- TiNb₃O₈ in Immm, No. 71: r²SCAN+rVV10 N(E) within ~0.4 eV of EF 0.351 states/eV per atom